Benchmark for U2PtC2 (I4/mmm)

Band gap
- calculated, PBEsol+SOC: 0.00 eV
- calculated, r2SCAN+SOC: 0.00 eV
- calculated, HISS: 0.00 eV
- calculated, MGGAC: 0.00 eV
- calculated, DFT (r2SCAN): 0.00 eV
- calculated, DFT-PBEsol: 0.00 eV
- calculated, DFT (LDA): 0.00 eV
- calculated, hybrid DFT (HSE06): 0.00 eV
- calculated, r2SCAN+rVV10: 0.00 eV
- calculated, MVS: 0.00 eV
- measured: 0 eV (tetragonal, a metal, no gap)